Calculated properties

Within vdW-DF, TaTiSe4 (P-3m1) (remark: doubtful: it includes the strain energy of another functional's geometry) is found to have an energy of formation of -0.83 eV per atom.